Computed values

Within r2SCAN+U, AcMnTeO6 [Cc] is found to have a nearest neighbours (Te–O) of 1.89 Å, a nearest neighbours (Mn–O) of 1.93 Å and a nearest neighbours (Ac–O) of 2.50 Å. Within DFT (r2SCAN), Cu$_5$In [P$\bar{6}$2m] is found to have a nearest neighbours (Cu–Cu) of 2.55 Å and a nearest neighbours (Cu–In) of 2.66 Å. Ba$_2$Ir$_3$PdSn$_4$ [P$\bar{4}$m2] was studied in DFT (r2SCAN), where its nearest neighbours (Ir–Sn) equals 2.68 Å, its nearest neighbours (Pd–Sn) equals 2.69 Å and its nearest neighbours (Ba–Ir) equals 3.51 Å. full-Heusler Rh$_2$MnSb [Fm$\bar{3}$m] was studied in DFT (r2SCAN), where its nearest neighbours (Rh–Mn) equals 2.72 Å and its nearest neighbours (Rh–Sb) equals 2.72 Å. Within DFT (r2SCAN), RaPdTeO$_6$ [P312] is found to have a nearest neighbours (Te–O) of 1.94 Å, a nearest neighbours (Pd–O) of 2.01 Å and a nearest neighbours (Ra–O) of 2.75 Å. Within r2SCAN+rVV10, Ca5MgBr12 [C2/m] is found to have a nearest neighbours (Mg–Br) of 2.71 Å and a nearest neighbours (Ca–Br) of 2.87 Å. Hf$_2$FePd [P4/mmm] was studied in DFT (r2SCAN), where its nearest neighbours (Hf–Fe) equals 2.81 Å and its nearest neighbours (Hf–Pd) equals 2.81 Å. Within r2SCAN+rVV10, Tl$_2$Pb$_3$I$_8$ [C2/m] is found to have a nearest neighbours (Pb–I) of 3.14 Å and a nearest neighbours (Tl–I) of 3.46 Å. MnN [F$\bar{4}$3m] was studied in DFT (r2SCAN), where its nearest neighbours (Mn–N) equals 1.92 Å. Sr2Ag2BiP [P3m1] was studied in r2SCAN+rVV10, where its nearest neighbours (Ag–P) equals 2.69 Å, its nearest neighbours (Ag–Bi) equals 2.70 Å, its nearest neighbours (Sr–P) equals 3.32 Å and its nearest neighbours (Sr–Ag) equals 3.33 Å. Within r2SCAN+rVV10, Rb$_2$Sc$_2$PaSe$_6$ [C2/m] is found to have a nearest neighbours (Sc–Se) of 2.73 Å, a nearest neighbours (Pa–Se) of 2.85 Å and a nearest neighbours (Rb–Se) of 3.38 Å. MnPt$_2$Cu$_6$ [C2/m] was studied in DFT (r2SCAN), where its nearest neighbours (Cu–Cu) equals 2.50 Å and its nearest neighbours (Mn–Pt) equals 2.60 Å.